{"formula": "MnAlSi", "sg": "P4/nmm", "case": "gallium incorporated on the aluminum sublattice, 1 out of 8", "xc": "PBEsol+DMFT", "largest long-lived d-shell local moment in the paramagnetic state [μB]": 1.748, "maximum instantaneous local moment of a d shell [μB]": 2.449}
{"formula": "wurtz-stannite Cu2ZnSiS4", "case": "antimony incorporated on the zinc sublattice, 1 out of 4", "xc": "r²SCAN", "net spin magnetisation per cell [μB]": 1, "largest on-site spin moment [μB]": 0.314}
{"formula": "As2Te5", "sg": "C2/m", "xc": "r2SCAN+D3(BJ)", "electronic density of states near the Fermi level (within about 0.4 eV) [states/eV per atom]": 0.131}
{"formula": "(001) Ni2Cu surface", "sg": "C2/c", "case": "slab thickness = 8.1 Å", "xc": "PBEsol+DMFT", "largest long-lived d-shell local moment in the paramagnetic state [μB]": 0.513, "maximum instantaneous local moment of a d shell [μB]": 1.024, "quasiparticle mass enhancement 1/Z": 2.939}
{"formula": "Y6GaAs2Se3", "sg": "C2/m", "case": "neutral arsenic-on-selenium antisite (site 1 of 2), cell size N_atoms = 36", "xc": "r²SCAN", "electronic density of states near the Fermi level (within about 0.4 eV) [states/eV per atom]": 0.262}
{"formula": "GeSi3C", "sg": "R-3m", "xc": "PBEsol", "remark": "without LO-TO splitting", "highest optical phonon frequency at Γ [1/cm]": 907}
{"formula": "FeRh4Si2", "sg": "R-3m", "case": "zinc incorporated on the iron sublattice, 1 out of 4", "xc": "PET-OMat-S (machine-learned potential)", "energy of substitution [eV]": -0.7}
{"formula": "MnAs2F12", "sg": "P-1", "case": "ultrathin sheet, thickness of 2 layers", "xc": "LDA+U", "IP [eV]": 8.9}